{"formula": "Pd on ZnSe(001)", "experimental value": "Pd on ZnSe: Schottky barrier for electrons = 1.3 eV (film, MBE layer, MSM photodetector contact)", "xc": "r2SCAN with HSE06 band edges", "remark": "this method failed a lab check: a barrier's change between two contacts on one III–V crystal; this method failed a lab check: a barrier's change between two nitrides or other such compounds on Si or Ge", "electron Schottky barrier [eV]": 1.20, "hole Schottky barrier [eV]": 1.09}
{"formula": "Pb on diamond(110)", "experimental value": "Pb on C (diamond): Schottky barrier for holes = 0.8 eV ((001) face, hydrogen-terminated surface, I-V)", "xc": "r2SCAN with HSE06 band edges", "remark": "this method failed its lab check", "electron Schottky barrier [eV]": 4.02, "hole Schottky barrier [eV]": 1.28}